single molybdenum adatom on Cu(100) whose surface layer is a quarter Au | transition-state theory on r²SCAN+rVV10 (remark: not checked against measurements; the adatom is metastable, as it's lower once it enters or rearranges the surface; the added element's arrangement is assumed; the prefactor is assumed, and may be tenfold off) | Γ_ex per path for adatom exchange with a surface atom at 25 °C: 130 s⁻¹ | Γ_ex per path for adatom exchange with a surface atom at 100 °C: 17000 s⁻¹ | Γ_ex per path for adatom exchange with a surface atom at 250 °C: 4.5e+06 s⁻¹ | Γ_ex per path for adatom exchange with a surface atom at 400 °C: 1e+08 s⁻¹
one Ru adatom on Ru(0001) with substitutional Ag at x = 0.25 in the first atomic layer | transition-state theory on PBEsol (remark: not checked against measurements; the added element's arrangement is assumed; the prefactor is assumed, and may be tenfold off) | Γ_ex per path for adatom exchange with a surface atom at 25 °C: 2.4e-25 s⁻¹ | Γ_ex per path for adatom exchange with a surface atom at 100 °C: 7.7e-18 s⁻¹ | Γ_ex per path for adatom exchange with a surface atom at 250 °C: 2.7e-09 s⁻¹ | Γ_ex per path for adatom exchange with a surface atom at 400 °C: 0.00015 s⁻¹